Simulation summary

Ca₂HFCl₂ in P4̄m2, tetragonal was studied in PBEsol, where its softest optical mode frequency at q = 0 (negative if unstable) equals 142.3 cm⁻¹, its average high-frequency dielectric constant equals 3.543, its zero-frequency electronic refractive index (directional average) equals 1.882 and its birefringence Δn (ne − no) equals 0.007.
Cd₂BN₂Cl in C2/c, monoclinic was studied in PBEsol0 (remark: without LO-TO splitting), where its ω_max(Γ) equals 1743 cm⁻¹.
NaIrTe2 in P63/mmc was studied in MACE-MPA-0+D3(BJ) (machine-learned potential) (remark: without LO-TO splitting), where its ω_max(Γ) equals 169 cm⁻¹.
Within MS2, CaCP₂ in R3̄m, rhombohedral is found to have a formation energy of 0.0 eV/atom.
Within HSE06, MnGa₂S₃O in P1, triclinic is found to have a D_calc of 3.640 g/cc, a mean nearest-neighbor separation of 2.069 Å, a length of lattice vector a of 5.241 Å, a lattice parameter b of 5.457 Å, a unit cell dimension c of 6.087 Å and an average distance from S to its 3 nearest neighbors of 2.342 Å.
NbMoSi₄ in C2/m, monoclinic (at p = 3 GPa) was studied in HSE06 (remark: without LO-TO splitting), where its ω_max(Γ) equals 419 cm⁻¹.
LiMgN3O6 in R3m was studied in PBEsol, where its effective mass of electrons equals 2.81 m0.
Within r²SCAN, A15 Nb₃Rh (+1% strain along [110], no Poisson relaxation) is found to have a calculated energy gap of 0.0 eV. In experiments on unstrained Nb3Rh (A15, Pm-3n), the band gap is 0 eV (a metal, no gap).
ScAuIn5 in P4/mmm was studied in LDA, where its average DOS within approximately ±0.2 eV of the Fermi level equals 0.460 states/eV per atom.
Within HSE06, Hf₂Au₃Li in P4mm, tetragonal (remark: doubtful: it includes the strain energy of another functional's geometry) is found to have a formation energy of -0.4 eV/atom.
Within r2SCAN+D3(BJ), SiCl3 in R-3 is found to have a formation energy of -1.4 eV/atom.
Within evGW0@r2SCAN, AlN in F-43m is found to have a calculated energy gap of 5.2 eV. In the lab, AlN (F-43m) shows a band gap of 5.4 eV (zincblende, 298 K).